First-principles data

K2AuCuSe2 in C2/m by GGA-PBEsol -> E$_{form}$ -0.66 eV per atom
In$_2$Al$_2$PAs$_3$ in Cmm2 by MACE-MPA-0 (machine-learned potential) -> average volume per atom 25.5 Å3/atom
Ti$_2$Ru$_2$CoCuAl$_2$ in P$\bar{4}$m2 by PET-OMat-S (machine-learned potential) -> isotropic shear modulus μ (Hill approximation) 80.54 GPa, isotropic Young's modulus in the Voigt–Reuss–Hill (VRH) scheme 210.3 GPa, single-crystal elastic constant C11 299.8 GPa, single-crystal elastic constant C12 95.75 GPa, single-crystal elastic constant C13 145.9 GPa, single-crystal elastic constant C33 249.2 GPa
Fe$_{14}$CoCd in Cmmm, +2.4% biaxial strain in the (001) plane by GGA-PBEsol (remark: doubtful) -> strain-induced change in total energy 11.77 meV/atom